Sn2Cu [I4/mcm] was studied in PET-OMat-S (machine-learned potential), where its average volume per atom equals 21.2 Å^3/atom.
GaAl3P2As2 [Amm2] (at 6 GPa) was studied in r2SCAN, where its longest Ga bond length in the first coordination shell equals 2.392 angstrom and its ΔV/V0 equals -6.145 %.